Calculated properties

Within HSE06 hybrid DFT, Cu in an interstitial position in zinc-blende GeSi (F-43m) (ordered cell, defect charge +1) (remark: its small supercell probably lowers the symmetry) is found to have a distance between Cu and its 4 nearest Si neighbours of 2.47 Å, a Cu–Si stretching force constant for the 4 nearest Si neighbors of 2.5 eV/Å², a distance between Cu and its 6 nearest Ge neighbours of 2.80 Å and a Cu–Ge stretching force constant for the 6 nearest Ge neighbors of 0.9 eV/Å².